{"compound": "amorphous InGaZnO4", "system": "O atom (bonded to 1 Ga and 3 Zn; 3.29 Å from the defect) at interstitial H (charge -1; as H on metal; nearest metals Zn at 1.7 Å, In at 1.9 Å, Zn at 2.7 Å, In at 2.9 Å and Ga at 3.3 Å)", "method": "r2SCAN", "remark": "such values missed their lab check; a learned potential made the glass; usually not the lowest form at this charge; includes a lasting rearrangement of the glass", "C_Q(¹⁷O) [MHz]": -3.51, "η_Q": 0.76}